Calculated properties

Compound  Symmetry  System  Functional  Remark  Result
Li$_2$TaO$_3$  C2/m  (010) slab, 4.4 Å film  LAK  -  VBM depth below vacuum 4.89 eV
Sr$_2$RhZn  R3m  (11$\bar{2}$0) slab, 8.6 Å film  r2SCAN  -  specific surface energy 0.69 J/m^2
CsInBr3  P-1  -  r2SCAN  -  volume 43.7 A^3/atom
Ca2In3  Fdd2  (100) surface, 8.1 Å film  PBEsol  -  work function Φ 3.43 eV
Pt$_8$TeSe$_7$  R3m  -  SG4  -  near-Fermi-level density of states (DOS, window half-width ≈ 0.4 eV) 0.493 states/eV per atom
ScSbSe  -  (110) film, about 11 Å thick (on the ordered crystal's own axes), with Y for the outermost Sc  PBEsol  -  work function Φ 3.47 eV
CaSc$_2$Zr$_3$N$_6$  P$\bar{1}$  neutral interstitial H (H$_{\mathrm{i}}$), 36-atom cell  r²SCAN+D3(BJ)-ATM  -  near-Fermi-level density of states (DOS, window half-width ≈ 0.4 eV) 0.175 states/eV per atom
K2MoO2S2  C2/c  Te substituting for S, 1 in 8  SOGGA  -  theoretical width of the largest electronic gap close to E$_F$ 1.698 eV; theoretical gap between the highest occupied and lowest unoccupied levels 1.698 eV
In$_2$Ga$_5$Sb$_7$  P1  Mg atom occupying an In lattice site (Mg$_{\mathrm{In}}$), 1 in 4  HSE06  doubtful: the k-mesh, or the interpolation on it, may be too coarse  theoretical width of the largest electronic gap close to E$_F$ 0.669 eV
PtAg  R$\bar{3}$m  -  PBEsol  -  volume 15.6 A^3/atom
BaAuSn  Imm2  (100) slab, 9.9 Å film  PBEsol  -  work function Φ 3.12 eV
Pb2SeTe  P4/nmm  (101) surface, 8.4 Å film  HSE12  doubtful: it includes the strain energy of another functional's geometry  specific surface energy 0.25 J/m^2